Compound  Space group  Case  Theory  Remark  Theoretical bandgap narrowing [eV]  Valence band maximum relative to that of the perfect crystal [eV]  Conduction-band-edge shift with respect to the defect-free crystal, ΔE$_{CBM}$ [eV]
ZnSe  F$\bar{4}$3m  coherent twin boundary on (111), ortho-twin, one boundary per 36 Å  HSE06 on r²SCAN geometries  not checked against measurements; a shift away from the gap comes only from the repetition  -0.003  0.003  0.006